Within PBEsol on HSE06 geometries, P on Si's site next to a vacancy of C in 3C-SiC [F-43m] (3C polytype, charge 0, spin 1/2, about Cs symmetry, nucleus: Si with 3 C at 1.87 to 1.89 Å, with the most spin) (remark: another electronic state than HSE06's; the isotropic part lacks core polarization) is found to have an isotropic ²⁹Si hyperfine coupling a of -77.5 MHz and an axial ²⁹Si hyperfine coupling b (A∥ = a + 2b) of -10.3 MHz.